[GGA-PBE] TiGeO₄ (Pnc2), aluminum substitutional on titanium (Al_Ti), 1-in-4 replacement: lattice constant a = 4.884 Å, lattice constant b = 4.466 Å, lattice constant c = 5.447 Å, mean distance from the doped site to its 6 nearest neighbours = 1.936 Å, change in volume per atom = -1.297 %